C$_{14}$H$_{16}$Ag$_2$F$_6$N$_6$O$_8$S$_2$ (space group C2/m) by r2SCAN+rVV10 -> theoretical band gap 1.72 eV
RbAg$_2$AsCl$_8$ (space group P-1) by r2SCAN+rVV10 -> mean atomic volume 25.4 Å³/atom
Hf6CoSn2 (space group P-62m) by DFT (r2SCAN) -> cobalt electric field gradient (V$_{zz}$) 8.25 ×10²¹ V/m², Co-site field-gradient asymmetry parameter 0.00, magnitude of the Co quadrupole coupling constant 83.8 MHz, Co NQR frequency ν$_{NQR}$ (highest line) 17.9 MHz, tin electric field gradient (V$_{zz}$) 15.6 ×10²¹ V/m², Sn-site field-gradient asymmetry parameter 0.00
Mg$_3$BN$_3$ (space group P4/mmm) by r2SCAN + SOC -> r2SCAN+SOC band gap 0.67 eV
Zr$_5$NiPb$_3$ intermetallic (space group P6$_3$/mcm) by DFT (r2SCAN) -> maximum ρλ over the transport axes 45.0 ×10⁻¹⁶ Ω m²
C$_{12}$H$_9$AuCl$_3$N$_3$ (space group P-1) by r2SCAN+rVV10 shifted to the HSE06 gap -> long-wavelength refractive index 1.94, high-frequency dielectric constant ε$_∞$ 3.77, 589 nm refractive index 2.03, zero-frequency electronic birefringence Δn(0) 0.312, birefringence at 589 nm 0.351, direct absorption edge (α = 1 μm⁻¹) 2.51 eV
SmRu$_2$B$_2$ (samarium ruthenium boride) (space group Fddd) by DFT (r2SCAN) -> G 60.1 GPa, E 163 GPa, Poisson coefficient 0.36, density ρ 8.53 g cm⁻³, bulk modulus of elasticity 188 GPa, universal anisotropy index (5G_V/G$_R$ + K$_V$/K$_R$ − 6) 0.80
Tm-123 (TmBCO) by DFT (r2SCAN) -> bulk modulus 127 GPa
RbCrW$_2$O$_8$ (rubidium chromium tungsten oxide) (space group P-3m1) by r2SCAN+U shifted to the HSE06 gap -> direct absorption edge (α = 1 μm⁻¹) 4.90 eV, theoretical offset of the absorption onset above the band gap 0.22 eV, direct absorption edge (α = 10 μm⁻¹) 5.53 eV, α$_{dir}$(589 nm) 0.00 per μm, ideal PCE at 0.5 μm absorber thickness (direct transitions only) 0.0 %
Mg$_3$Ag$_2$In intermetallic (space group P4/mmm) by DFT (r2SCAN) -> Fermi-level density of states 0.30 per eV per atom
Co$_2$AsTe$_2$ (space group P6$_3$/mmc) by r2SCAN+rVV10 -> Co 3d PDOS at E$_F$ (states/eV/Co atom) 0.69, As 4s PDOS at E$_F$ (states/eV/As atom) 0.014, As 4p PDOS at E$_F$ (states/eV/As atom) 0.21, Te 5s PDOS at E$_F$ (states/eV/Te atom) 0.022, Te 5p PDOS at E$_F$ (states/eV/Te atom) 0.31
Sc2MgAl9 (space group P4/mmm) by DFT (r2SCAN) -> magnitude of the Mg quadrupole coupling constant 2.10 MHz, Mg NQR frequency ν$_{NQR}$ (highest line) 0.629 MHz